crystal; symmetry; functional; calculated band gap [eV]
Ag₂GaBO₄; I4̄; r2SCAN; 0.91